Calculated properties

ScZrIn2 [Pmmm] by DFT (r2SCAN) → avg. Bader vol. (Sc) 13.5 Å³, avg. Bader vol. (Zr) 19.2 Å³, avg. Bader vol. (In) 27.9 Å³
Ba2Ir3CuSb4 [No. 115] by DFT (r2SCAN) → V/N 23.3 Å3/atom
SrLaSn6 [No. 123] by DFT (r2SCAN) → real relative permittivity (n² − k²) at 633 nm -25, imaginary part of the dielectric constant at a wavelength of 633 nm 20
Cs2NpCl4F2 [No. 139] by r2SCAN+U → on-site magnetic moment m_Np 2.51 μ_B
AgZn6Ga [No. 148] by DFT (r2SCAN) → ε2 at 3 eV excluding the intraband (Drude) term 10, ε2 at 5 eV excluding the intraband (Drude) term 2.2
YIrGe [No. 129] by DFT (r2SCAN) → ε2 at 0.5 eV excluding the intraband (Drude) term 27, ε2 at 0.75 eV excluding the intraband (Drude) term 34, ε2 at 1 eV excluding the intraband (Drude) term 29, ε2 at 1.25 eV excluding the intraband (Drude) term 25, ε2 at 1.5 eV excluding the intraband (Drude) term 15, ε2 at 2 eV excluding the intraband (Drude) term 18
CaMoON2 [No. 1] by DFT (r2SCAN) → me* (DOS) 1.6 m_0, conduction band effective density of states Nc at 300 K 5.1e+19 per cm³, gap to the next-higher conduction band 0.48 eV, mh* 1.8 m_0, hole DOS mass mdh 3.4 m_0, Nv at 300 K 1.6e+20 per cm³
BaNdAgS3 [Cmcm] by r2SCAN+rVV10 shifted to the HSE06 gap → zero-frequency electronic refractive index 2.44, optical dielectric constant 5.94, 589 nm refractive index 2.58, zero-frequency electronic birefringence Δn(0) 0.068, birefringence at 589 nm 0.084, energy at which direct absorption first reaches 1 per micrometre 2.88 eV
Na3LiU3S8 [No. 166] by DFT (r2SCAN) → ab-plane effective electron mass 3.6 m_0
RbNa2I3 [No. 71] by r2SCAN+rVV10 → me* (DOS) 0.32 m_0, conduction band effective density of states Nc at 300 K 4.6e+18 per cm³, gap to the next-higher conduction band 1.37 eV, mh* 1.5 m_0, hole DOS mass mdh 3.2 m_0, Nv at 300 K 1.4e+20 per cm³
C15H8ClN2O3Re [No. 12] by r2SCAN+rVV10 → ΔE_hull 207 meV per atom, cohesive energy 5.64 eV per atom, density 2.39 g cm⁻³, ΔHf (incl. SOC) -0.246 eV per atom
C12H10Cl2N4Zn [No. 15] by r2SCAN+rVV10 → ΔE_hull 210 meV per atom, cohesive energy 4.96 eV per atom, density 1.76 g cm⁻³
Mn2Pd4Cu3 [No. 12] by DFT (r2SCAN) → N(EF) 0.27 per eV per atom
La2Cu3Ge5 [Ibam] by DFT (r2SCAN) → mean net atomic charge of La from Bader analysis 1.54 e, mean net atomic charge of Cu from Bader analysis -0.25 e, mean net atomic charge of Ge from Bader analysis -0.47 e
Ba2CePaSb4 [No. 10] by r2SCAN+rVV10 → nearest-neighbour Pa–Sb distance 3.06 Å, nearest-neighbour Ce–Sb distance 3.22 Å, nearest-neighbour Ba–Sb distance 3.45 Å
CaSc2Zr3N6 [No. 12] by DFT (r2SCAN) → hyperbolic bandwidth 0.00 eV, interband ε2 averaged over 800–2500 nm 3.4